{"formula": "Sr₂HfRuO₆", "sg": "I4/m", "xc": "PW91", "remark": "doubtful: it includes the strain energy of another functional's geometry", "E_f [eV/atom]": -2.74}
{"formula": "Ge₇Si₉", "sg": "P3m1", "case": "Al_Si center (site 4 of 9), substituted fraction x = 1/27", "xc": "PBE", "cell length a [Å]": 3.941, "unit-cell edge length c [Å]": 26.15, "average distance from the dopant site to its 4 nearest neighbors [Å]": 2.464, "per-atom volume change ΔV/V_0 [%]": 0.496}
{"formula": "Ga₅AlSb₆", "sg": "P3m1", "case": "neutral V_Ga center (site 1 of 5), calculated in a cell of 36 atoms", "xc": "HSE06", "remark": "doubtful: a missing or small moment may come from starting with too little spin, or none", "M_tot per cell [Bohr magnetons]": 0.000, "largest on-site spin moment [Bohr magnetons]": 0.000}
{"formula": "MgCdZn₂S₄", "sg": "P3m1", "xc": "HSE06@PBE", "theoretical band-gap energy [eV]": 2.74}